Calculated properties

When the (Mg_In–V_In) defect complex in bixbyite indium sesquioxide (space group Ia-3, No. 206) (In sites with 6 O ligands, mean bond length 2.18 Å, and 6 O ligands, mean bond length 2.19 Å, net spin moment 4 μB when the charge is +2 and 3 μB when it is +1) is calculated with DD-r2SCAN (remark: the same atoms are lower as another defect; such barriers missed their lab check, and real ones can be far lower), the Marcus barrier for electron capture in charge state +2 is 0.47 eV.

When a vacancy of Ga next to interstitial H in beta-Ga2O3 (space group C2/m) (on the Ga site with 4 O neighbours at a mean 1.84 Å, net spin 1 μB at charge -1 and 0 μB at charge -2, in a metastable form at charge -2) is calculated with r²SCAN (remark: the host also self-traps holes; such barriers missed their lab check, and real ones can be far lower), the ΔE_b for h⁺ capture (Marcus), initial charge state -2 is 0.03 eV.

When the (S_O–H_i) defect complex in low quartz (silicon dioxide) (net spin moment: 1 μB for charge 0, 0 μB for charge -1, metastable defect configuration for charge 0) is calculated with HSE06 (remark: one charge is never the lowest (negative U); such barriers missed their lab check, and real ones can be far lower), the Marcus barrier for electron capture in charge state 0 is 1.06 eV and the ΔE_b for h⁺ capture (Marcus), initial charge state -1 is 1.33 eV.

We ran HISS on the (Si_As–V_As) defect complex in zinc-blende gallium(III) arsenide (total magnetic moment 0 μB for q = +2 and 1 μB for q = +1) (remark: one charge is never the lowest (negative U); such barriers missed their lab check, and real ones can be far lower) and found that its ΔE_b for h⁺ capture (Marcus), initial charge state +1 is 0.02 eV.